Q: What does DFT-r2SCAN give for an O atom (bonded to 2 In, 1 Ga and 1 Zn; 3.03 Å from the defect) at interstitial H (charge +1; as a hydroxyl; nearest metals Ga at 2.3 Å, Zn at 2.6 Å, Zn at 2.8 Å, Ga at 3.3 Å and In at 3.5 Å) in underdense amorphous InGaZnO4 of density 5.24 g/cm³ (remark: not checked against measurements; a learned potential made the glass; without the cell's charged background, about 0.2 eV higher per unit of positive charge; with the core hole its sign may differ)?
A: The O 1s binding energy shift in the initial-state approximation, relative to the O mean in the pristine film is 0.61 eV and the initial-state O 1s core-level binding energy shift relative to the same atom in the defect-free structure is 0.41 eV.